Simulation summary

SiOCH-like methylated a-SiO$_2$ (2.8 Si-CH$_3$/nm², 1.4 OH/nm²) after MoOF$_4$ has reacted with surface O-H to give surface O-MoOF$_3$ and release HF, reaction MoOF3* + H2 → MoHF3(OH)*, at a gas pressure of 10 Pa, in a 1.45 nm² simulation cell by transition-state theory on rev-vdW-DF2//r2SCAN+rVV10 (remark: not checked against measurements; one patch of a glass that a learned potential made; the adsorbed and transition states count from slightly different forms of the surface; the product can fall back, so it assumes a further step that takes 1 s; the reference surface relaxed to a lower form; the slab may have a lower form; with estimated vibrations) → log10 of the site-normalised net rate (s⁻¹) at 150 °C, parallel reactions not considered -25.5, log10 of the site-normalised net rate (s⁻¹) at 250 °C, parallel reactions not considered -22.9, log10 of the site-normalised net rate (s⁻¹) at 350 °C, parallel reactions not considered -21.1, log10 of the site-normalised net rate (s⁻¹) at 450 °C, parallel reactions not considered -19.8